Task: estimate the DFT (r2SCAN) result for the V_{O}-V_{O} complex in α-quartz GeO2 in P3121 (charge +2) (remark: such values missed their lab check; an unsure alignment).
Answer: initial-state Ge 2p binding-energy shift from the perfect crystal (one atom 0.9 Å from the defect's centre) -0.06 eV, initial-state O 1s binding-energy shift from the perfect crystal (mean over 2 atoms 2.4 Å from the defect's centre) 0.03 eV, initial-state O 1s binding-energy shift from the perfect crystal (mean over 2 atoms 3.0 Å from the defect's centre) 0.66 eV, initial-state O 1s binding-energy shift from the perfect crystal (one atom 3.8 Å from the defect's centre) 0.80 eV, initial-state O 1s binding-energy shift from the perfect crystal (mean over 2 atoms 3.9 Å from the defect's centre) 1.23 eV and initial-state Ge 2p binding-energy shift from the perfect crystal (one atom 4.3 Å from the defect's centre) 1.53 eV